DFT-r2SCAN gives SnAgCuMgTe4 (P222, no. 16) (superlattice with a 1 + 1 repeat) an average distance d_avg from Ag to the 4 nearest atoms of 2.766 angstrom. DFT-r2SCAN predicts that AuAgCa4O6 (C2/m, no. 12) (superlattice with a 2 + 2 repeat) has an average distance d_avg from Ag to the 4 nearest atoms of 2.254 angstrom and an average distance d_avg from Au to the 4 nearest atoms of 2.207 angstrom.